Calculated properties

SnBiSbTe₄, 2D form, biaxial strain ε∥ = +2%
functional: MACE-MPA-0 (machine-learned potential)
ΔE vs. the undeformed cell: 4.549 meV atom⁻¹
mean normal membrane stress (tension positive): 1.457 N/m

monoclinic SnSi₁₁ (Cm, #8), ε = -2.25% along [001], all other strain components zero
functional: PBE0@PBE
computed bandgap: 1.52 eV

rhombohedral Bi₂RuTiO₆ (R3, #146)
functional: DFT (PBEsol)
average volume per atom: 11.9 Å^3/atom

cubic MgHgBi (F4̄3m, #216)
functional: PBEsol+SOC
lowest Γ-point phonon frequency excluding acoustic modes (imaginary reported as negative): 83.38 cm^-1

tetragonal Hg₂SeTe (P4̄m2, #115), at the lattice parameters of Cd₂SeTe
functional: Stillinger-Weber (force field)
lowest Γ-point phonon frequency excluding acoustic modes (imaginary reported as negative): 58.24 cm^-1

trigonal WMoN₂ (P3̄m1, #164)
functional: DFT (PBE)
lowest Γ-point phonon frequency excluding acoustic modes (imaginary reported as negative): 80.40 cm^-1

trigonal PbBi₄Te₇ (P3̄m1, #164)
functional: PBE+D3(BJ)
hole conductivity effective mass (directional harmonic mean): 0.079 m_e

CuPt-ordered In₂PAs, +0.5% uniaxial strain parallel to [0001]
functional: DFT (PBEsol)
mean strain normal to the load axis: -0.111 %